Calculated properties

Calculations on gaseous SePhCl (name: chloro(phenyl)selenium) with ωB97M-V without VV10//ωB97X-D3(BJ) yield a net dipole moment of 2.85 D.